DFT results

α-cristobalite SiO2(101) slab with single (Q3) silanols at a coverage of 4.9 nm⁻², Sb atom (in C5H14OSbSiTe; bonded to O and Te, and to O of the surface) of the adsorbed product of the step O-Sb(OEt)2* + Te(SiMe3)2 → O-Sb(OEt)(Te(SiMe3))* + SiMe3(OEt) (earlier: Sb(OEt)3 binds at O-H and loses OEt as EtOH), at a coverage of 0.61/nm²; HSE06 ΔSCF on r²SCAN+rVV10 geometries (remark: its lab check passed, but had no case like this; its calibration, in a metal, may not carry over; the product may have lower forms; less sure, as electrons probably drifted into a level that the hole pulls down); core-level Sb 3d5/2 binding energy (from the vacuum level of the adsorbate-free surface, calibrated to one measured line) 535.87 eV